DFT results

Calculations on BaPbZr2O6 (Pmm2) with HSE06@PBE yield a calculated band-gap energy of 4.88 eV.